DFT results

formula; symmetry; system; functional; remark; result
Ru(0001) slab with an ordered (2×2) overlayer of O adatoms in threefold hcp positions (¼ monolayer); -; C atom (bonded to H and 2 C) of intact adsorbed hexafluoroacetylacetone (enol), adsorbed at a surface density of 0.99 × 10¹⁴ per cm²; r2SCAN+rVV10; -; "bond length C-H 1.08 Å; shortest bond length C-C 1.36 Å; longest bond length C-C 1.49 Å; height above the adsorbate-free surface's top heavy atom 1.3 Å"
bare TiN(100); -; "reaction [C4H9S]* + MoO2Br2 → Br* + [C4H9S]MoO2Br* at a full inhibitor layer of butanethiol (bound by BuSH → C4H9S* + ½ H2; 5.6 per nm²), less one molecule per cell,, 1.78 nm² cell"; rev-vdW-DF2//r2SCAN+rVV10; "not checked against measurements; in the adsorbed product the ligand only bridges to the surface; other bonds change too; the reference layer relaxed to a lower form"; reaction energy (from the separated reactants to the adsorbed products) -1.52 eV
dissociation of [Pb(HO2)(H2O)5]⁺ into [Pb(HO2)(OH)(H2O)2], 2 H2O and H⁺ in aqueous solution; -; ligand, in any protonation state: peroxide; ωB97M-V/SMD//B3LYP-D4 with 12 explicit outer waters; "this method missed its lab check; the method's mean absolute error on like measurements is 1.6 log units"; "pKa at 25 °C 8.4; standard Gibbs energy of reaction at 25 °C 48.0 kJ/mol"
the gas-phase dissociative electron attachment e⁻ + VO(OMe) → V(OMe)⁻ + O; -; -; B2GP-PLYP-D3(BJ)//ωB97X-D3(BJ); not checked against measurements; thermochemical threshold energy at 0 K 6.02 eV
pair of neutral V and Pd atoms in vacuum; -; V → Pd (at rest), vs. E_lab, classical scattering on the repulsive part of V(r), lowest state found; scalar-relativistic r2SCAN; not checked against measurements; "nuclear stopping cross section (at 148 eV) 245 eV Å²; nuclear stopping cross section (at 444 eV) 470 eV Å²; nuclear stopping cross section (at 1479 eV) 885 eV Å²; nuclear stopping cross section (at 4436 eV) 1380 eV Å²"
the reaction 3 MoO2I2(g) + SiH(CH3)3(g) → Mo(s) + 2 MoOI3(g) + SiO(g) + 3 CO(g) + 5 H2(g); -; -; RPBE//rev-vdW-DF2; this method missed its lab check, putting depositions too far uphill; "electronic reaction energy 9.08 eV; reaction free energy with each gas at 1 bar (200 °C) 3.57 eV; reaction free energy with each gas at 1 bar (300 °C) 2.63 eV; reaction free energy with each gas at 1 bar (400 °C) 1.67 eV"
low quartz (silicon(IV) oxide); -; P substitutional on Si paired with a N substitutional on O, charge 0, C1 symmetry, local vibrational mode: the 3rd highest of 3, in a phonon gap; HSE06 at r2SCAN's lattice; its lab check passed, but had no case like this; harmonic wavenumber 1026 cm-1
clean (010) face of orthorhombic NiSi (Pnma, shortest axis b); -; C atom (bonded to H, O and 2 C) of intact adsorbed iPrOH, adsorbed at a surface density of 0.89 × 10¹⁴ per cm²; r2SCAN ΔSCF on r2SCAN+rVV10 geometries; "not checked against measurements; the thin slab distorts; the surface is metastable, as it has a lower form"; "core-level C 1s binding-energy shift (relative to C bonded to H, O and 2 C in gaseous iPrOH, after adding the adsorbate-free surface's work function) -0.37 eV; initial-state part of the C 1s shift (relative to C bonded to H, O and 2 C in gaseous iPrOH, after adding the adsorbate-free surface's work function) 1.95 eV; final-state (screening) part of the C 1s shift (relative to C bonded to H, O and 2 C in gaseous iPrOH, after adding the adsorbate-free surface's work function) -2.32 eV"
pristine am-InGaZnO4 surface; -; "surface Zn atom (bonded to 3 O, and to N of the adsorbate; 1.6 Å below the adsorbate-free surface's top heavy atom) beside intact adsorbed In(NMe2)3, adsorbed at a surface density of 0.86 × 10¹⁴ per cm²"; HSE06 ΔSCF on r2SCAN+rVV10 geometries; "its lab check passed, but had no case like this; one small patch, and a learned potential made the glass; its calibration, in a metal, may not carry over"; core-level Zn 2p3/2 binding energy (from the vacuum level of the adsorbate-free surface, calibrated to one measured line) 1027.55 eV
the gas-phase dissociative ionization e⁻ + Ta(OMe) → Ta⁺ + OCH3 + 2 e⁻; -; -; B2GP-PLYP-D3(BJ)//ωB97X-D3(BJ); "not checked against measurements; spin-contaminated; an atom's spin-orbit lowering may be too small"; thermochemical threshold energy at 0 K 11.98 eV
thermal ALD of RhAl on Al/Rh-terminated RhAl(110) from Rh(C2H4)2Cp, then AlH3(N(CH3)3); -; doses: 10 Pa for 2 s then 100 Pa for 10 s, with 5 s purges; a mean-field microkinetic model on r2SCAN+rVV10//rev-vdW-DF2 (worse than guessing on published processes); "this model missed its lab check; the model has no sink for the precursor's carbon, so any that stays limits growth; no growth of RhAl, with solid C favoured; that may be false, as this functional puts deposition too far uphill; not yet steady"; "net Al growth per cycle (100 °C) 0.00 atoms/nm²; net Rh growth per cycle (100 °C) 0.00 atoms/nm²"
atomic Ni adsorbed on Al/Ni-terminated NiAl(110) precovered with 6.4 O per nm²; -; 0.94 nm² cell; rev-vdW-DF2; the search may have missed a lower arrangement of the layer; "shortest bond from adsorbate Ni to surface Al 2.32 Å; shortest bond from adsorbate Ni to surface Ni 2.37 Å"
cyclo[C(CH3)(O)CHCHCHCH]_ad → CH3C(O)CHCHCHCH_ad on the (211) surface of Rh; -; -; RPBE//rev-vdW-DF2; not checked against measurements; reaction energy (each species adsorbed separately) -0.33 eV
α-Al2O3(0001) hydroxylated to 15.3 bridge-bonded OH per nm²; -; ordered monolayer of the aminosilane C22H49NSi (O-H* + R-SiMe2(NMe2) → O-SiMe2R* + HNMe2, R = octadecyl), Γ = 2.04 molecules nm⁻², 2/cell; rev-vdW-DF2; "this kind of calculation missed its lab check; such changes were mostly too negative"; change in work function on coating (the step in the vacuum level, with no band bending) 0.34 eV
reaction Ta(HN(CH3)2)(N(CH3)2)(NH2)* → Ta(N(CH3)2)(NH2)* + HN(CH3)2* on N-terminated ε-TaN(10-11); -; -; optB88-vdW//rev-vdW-DF2; this method puts whole depositions too far uphill; reaction energy (each species adsorbed separately) -0.58 eV
the gas-phase dissociation SnMe3(CH2Ph)⁻ → SnMe2(CH2Ph)⁻ + CH3; -; -; ωB97M-V//ωB97X-D3(BJ); "not checked against measurements; the ion is at best metastable"; dissociation energy at 0 K 0.66 eV
the reaction NH3* → NH2* + H* on Co/Si-terminated CoSi2(110); -; -; harmonic transition-state theory on optB88-vdW//rev-vdW-DF2; the same calculation in rev-vdW-DF2 missed its lab check on barriers; "log10 of the forward rate constant in s⁻¹ (200 °C) 2.2; log10 of the forward rate constant in s⁻¹ (300 °C) 3.9; log10 of the forward rate constant in s⁻¹ (400 °C) 5.1; log10 of the backward rate constant in s⁻¹ (300 °C, per site at unit coverages) 1.8; log10 of the reaction probability per collision from the gas (300 °C) -3.1"
4H-SiC; P63mc; Pt on Si's site, on the 2b site with 4 C neighbours at a mean 1.89 Å; DD-RSH-CAM; -; "highest stable charge 2 e; lowest stable charge -2 e"
diamond-cubic germanium; -; substitutional Cd atom, at the measured lattice, charge -2, atom: Ge with 3 Ge at 2.42 to 2.43 Å and 1 Cd at 2.51 Å, 2.5 Å from the defect; PBEsol ΔSCF on r2SCAN geometries; "such values missed their lab check; one k-point can split like atoms by about 0.3 eV"; core-level Ge 2p binding-energy shift (relative to the perfect crystal) -0.92 eV
wurtzite aluminium nitride; P63mc; P substitutional on N, q = +3, S = 1/2, approximately C1 symmetry; PBEsol on HSE06 geometries; a lower, rearranged state exists; "net spin on all the Al atoms 0.15 electrons; net spin on all the N atoms 0.39 electrons; net spin on all the P atoms 0.46 electrons"
dissociative electron attachment to gas-phase SiFI yielding I⁻ and SiF; -; -; CCSD(T)//ωB97X-D3(BJ); not checked against measurements; thermochemical threshold energy at 0 K 0.08 eV
monoclinic HfO2; P21/c; Al on Hf's site next to N on O's site, in its lowest form at each charge; DFT-HSE06; not checked against measurements; "change in formation energy at a hydrostatic volume change of -1.5% (charge +2, Fermi level at the valence band top) -31 meV; change in formation energy at a hydrostatic volume change of +1.5% (charge +2, Fermi level at the valence band top) 4 meV; change in formation energy at -2% biaxial strain in the (001) plane (charge +2, Fermi level at the valence band top) 43 meV; change in formation energy at +2% biaxial strain in the (001) plane (charge +2, Fermi level at the valence band top) -208 meV; change in formation energy at -1% strain under uniaxial stress along [100] (charge +2, Fermi level at the valence band top) 28 meV; change in formation energy at +1% strain under uniaxial stress along [100] (charge +2, Fermi level at the valence band top) -40 meV"
surface step cyclo[CH(SiCl)CHCHCHCH]* → cyclo[CH(Si)CHCHCHCH]* + Cl* on the Ru/Si-terminated CsCl-type RuSi(110) surface; -; -; rev-vdW-DF2; this method missed its lab check; activation barrier from the adsorbed reactant 1.05 eV
the gas-phase dissociative electron attachment e⁻ + HfCl2(NH2)2 → HfCl(NH2)2 + Cl⁻; -; -; ωB97M-V//ωB97X-D3(BJ); not checked against measurements; thermochemical threshold energy at 0 K 1.82 eV
Co(iPr-dad)2 adsorbed on Co/Si-terminated CoSi(100) precovered with 20.5 Co per nm²; -; 1.56 nm² cell, iPr-dad: 1,4-diisopropyl-1,4-diazabutadiene; rev-vdW-DF2; -; "net Bader charge on the adsorbate -1.27 e; work function change on adsorption -1.42 eV; highest harmonic wavenumber of the adsorbate 3039 cm-1"
OH on the mixed aluminum/iridium-terminated IrAl (110) surface; -; -; RPBE//rev-vdW-DF2; the same calculation in rev-vdW-DF2 missed its lab check; formation energy (against H2O(g) and H2(g)) -0.07 eV
Al3Ti (titanium trialuminide); I4/mmm; chemical (antisite) disorder, DO22 structure, LRO = 0.00, vs. 1 when fully ordered and 0 for random site occupancy; r2SCAN on PBEsol geometries; a cell changed shape, which a film might not allow; "density of states at the Fermi level 0.58 states/(eV atom); energy above the perfect crystal 0.228 eV/atom"
Cu2O(100) with 5.6 bridging OH/nm² (model of native copper oxide); -; WF6 adsorbed, simulation cell cross-section 1.43 nm²; r2SCAN+rVV10; -; "change in the cell's dipole moment on adsorption (positive if its positive end points outward) -0.57 e Å; zero-point correction to the adsorption energy 0.05 eV; harmonic entropy of adsorption (250 °C, 1 bar) -173 J/(mol K)"
otherwise H-passivated Si(001)-2×1 surface; -; "reaction SiH2Cl2(g) → SiH2Cl* + Cl* (dissociative adsorption; SiH2Cl goes to the Si atom and Cl to the Ga atom) at the two atoms of one dimer (bare Si and bare Ga), periodic surface cell, 2.36 nm²"; HSE06-D3(BJ)//r2SCAN+rVV10; not checked against measurements; "adsorption energy before reaction (negative if bound) -0.59 eV; reaction energy (from the separated reactants to the product) -1.20 eV"
amorphous In-Ga-Zn oxide (In:Ga:Zn = 4:1:1); -; "In atom (bonded to 5 O; 3.24 Å from the defect) at an O vacancy holding two H (charge +2; as one H on metal and a hydroxyl; the missing O was bonded to 2 In, 1 Ga and 1 Zn; nearest metals In at 1.6 Å, Ga at 2.4 Å, In at 2.5 Å, Zn at 2.8 Å and In at 3.7 Å)"; DFT-r2SCAN; "such values missed their lab check, which had only other elements; a learned potential made the glass; the sign means little, as η is near 1"; "quadrupole coupling C_Q of ¹¹⁵In -214 MHz; field-gradient asymmetry η 0.95"
LaPd; Cmcm; averaged over orientations, single crystal with fully diffuse surfaces; PBEsol + a Boltzmann size-effect model; "not checked against measurements; its bulk resistivity comes from a calculation that missed its lab check"; "square-wire resistivity at 295 K (5 nm wide) 46.5 μΩ cm; square-wire resistivity at 295 K (10 nm wide) 33.3 μΩ cm; square-wire resistivity at 295 K (20 nm wide) 26.8 μΩ cm; square-wire resistivity at 295 K (50 nm wide) 23.2 μΩ cm"
reaction in water in which HO2⁻ oxidizes the Si–Ge bond of Si(OSiH3)2(GeH3)-GeH3 (a molecular model of SiGe underneath its native oxide); -; with 3 extra water molecules treated explicitly, 1 mol L⁻¹ etchant, oxidation via a multistep mechanism; ωB97M-V/SMD//B3LYP-D4; "this method missed its lab check; no saddle was found, so a constrained structure stands in for it"; Gibbs energy of the first transition state relative to the separated reactants (Si-O forms, 25 °C) 33.5 kJ/mol